Computed values

Task: estimate the transition-state theory on optB88-vdW//r2SCAN+rVV10 result for the reaction Ti(NMe2)4 → C8H23N4Ti* + H* (by C-H scission; Ti(NMe2)4 = tetrakis(dimethylamido)titanium) on Mo(110) (clean surface) (1.12 nm² supercell, gas pressure 10 Pa) (remark: r2SCAN+rVV10 missed its lab check on sticking probabilities).
Answer: Arrhenius activation energy for reaction from the adsorbed state (250 °C) 0.34 eV, log10 of the rate constant from the adsorbed state in s⁻¹ at 250 °C 9.9, log10 of the reverse rate constant in s⁻¹ at 250 °C 1.4 and log10 of the reactive uptake coefficient at 250 °C 0.0

Task: estimate the DFT-PBEsol result for the band of the antisymmetric C-H stretch of CH2 bonded to C and N (the lower in wavenumber of 2 such; one mode per cell) at the reacting site after the step Hf(NEtMe)4 → Hf(NEtMe)3* + NEtMe* on clean Si(100)-p(2×2) with buckled dimers (computational cell 1.2 nm² in area) (remark: not checked against measurements; the product may have lower forms; rough, from few k-points).
Answer: IR band intensity per simulation cell (sum over both field directions parallel to the surface) 9.0 km/mol

Q: What does LAK on r2SCAN geometries give for an O atom (bonded to 1 In, 2 Ga and 1 Zn at 1.87 to 2.28 Å) in amorphous In-Ga-Zn oxide (In:Ga:Zn = 1:1:2) (defect-free, quenched sample 5) (remark: such values missed their lab check; a learned potential made the glass)?
A: The ¹⁷O quadrupole coupling C_Q (eQV_zz/h) is 1.60 MHz.

Task: estimate the HSE06 + Boltzmann transport with a constant mean free path result for the strontium iridium boride SrIr2B2 [Fddd] (crystal structure from r²SCAN, cell edges a, b, c in order of increasing length) (remark: not checked against measurements).
Answer: three-axis average of the transverse orbital MR at a field-mean free path product of 100 T nm 1.7 %, three-axis average of the transverse orbital MR at a field-mean free path product of 1000 T nm 65 %, longitudinal orbital MR (three-axis average, field × mean free path = 100 T nm) 0.66 % and longitudinal orbital MR (three-axis average, field × mean free path = 1000 T nm) 12 %

Task: estimate the r2SCAN+rVV10 result for a freestanding HfO2 membrane with (001) faces and 5 cation layers, derived from the tetragonal P42/nmc polymorph (indexing cell: 3.6 × 3.6 × 5.2 Å, adsorbates: none) (remark: not checked against measurements; it may have no barrier to the lower form; only metastable).
Answer: distance between cation planes 1 and 2, counting inward from the surface (average of top and bottom faces) 2.625 angstrom and distance between cation planes 2 and 3, counting inward from the surface (average of top and bottom faces) 2.606 angstrom

Q: What does DFT-HSE06 give for an O vacancy near the interface of amorphous ZrO2 on amorphous Al2O3 (5.6 Å into the amorphous ZrO2 from interface 2, at a site bonded to 3 Zr, Fermi level at the VBM of amorphous ZrO2, against O2 molecules) (remark: one site in one model; a nearby site is lower; a lower state of another sort isn't counted; not checked against measurements)?
A: The defect formation energy in charge state +1 is 2.30 eV.

Q: What does DFT-r2SCAN give for oxygen vacancy near the a-Al2O3/a-InGa3Zn2O8 interface (2.6 Å into the amorphous InGa3Zn2O8 from interface 1, total charge +1, reaction: H in the O vacancy → the vacancy + H on a nearby anion) (remark: one path at one site in one model; not checked against measurements)?
A: The forward barrier height is 0.90 eV.

Task: estimate the DFT-PBEsol result for F at the Σ3 (112)[1-10] symmetric tilt grain boundary in fcc Al (one solute atom per 0.78 nm²) (remark: only its sign in r2SCAN was checked against measurements).
Answer: Rice-Wang ΔW_sep per solute, most favorable free-surface site on either side of the fracture (< 0 embrittling) -1.48 eV

Q: What does r2SCAN+rVV10 give for the etch step *AlF2 + HF(g) → *AlF2-F + H (on 1 O) (HF splitting its H-F bond) on fluorinated α-Al2O3(0001), with 5.1 terminal F and 5.1 bridging F per nm² (1.37 nm² cell) (remark: not checked against measurements; other bonds change too; the product isn't quite the equation's)?
A: The energy of the product state with respect to the non-interacting reactants is -0.51 eV.

Q: What does r2SCAN + transition-state theory with r2SCAN vibrations give for the Ru-Al compound RuAl [Pm-3m] (off-stoichiometric, +0.2 at.% Al) (remark: this method missed its lab check on diffusion in compounds; uses lower magnetic states in which it wasn't relaxed; a lower path may exist)?
A: The Ea(Df.u., 300 °C) for net transport of whole formula units, non-tracer is 3.23 eV, the log10[Df.u. (cm² s⁻¹)] for net mass transport of complete formula units, not tracer diffusion, at 100 °C is -48.5, the log10[Df.u. (cm² s⁻¹)] for net mass transport of complete formula units, not tracer diffusion, at 300 °C is -33.3, the log10[Df.u. (cm² s⁻¹)] for net mass transport of complete formula units, not tracer diffusion, at 400 °C is -29.1, the pre-exponential term in the Arrhenius fit of the net-transport diffusivity of entire formula units (not a tracer diffusivity) is 1e-05 cm²/s and the ΔV* for diffusion of whole formula units (net transport, not tracer) is 1.05 atomic volumes.

Task: estimate the HISS result for B on Si's site in α-quartz SiO2 [P3221] (net spin 2 μB at charge +1 and 1 μB at charge 0, in a metastable form at charge 0) (remark: the same atoms are lower as another defect; such values missed their lab check).
Answer: effective phonon energy ħΩ in charge state +1, along the +1/0 configuration coordinate 43 meV, relaxation energy in charge state 0, from the equilibrium geometry of charge state +1 2.02 eV, Huang-Rhys parameter for charge state 0, from the relaxed geometry of charge state +1 49, effective phonon energy ħΩ in charge state 0, along the +1/0 configuration coordinate 36 meV and FWHM at 0 K of the luminescence from electron capture by a centre of charge +1 0.62 eV

Q: What does PBEsol on HSE06 geometries give for the vacancy–Al complex (V_Ga–Al_Ga) in wurtzite GaN [P63mc] (charge -1, spin 1, about C1 symmetry, nucleus: Ga with 4 N at 1.92 to 1.95 Å, 1.93 Å from the atom with the most spin)?
A: The CQ(⁶⁹Ga) is -12.6 MHz and the Voronoi spin population of the atom is 0.001 electrons.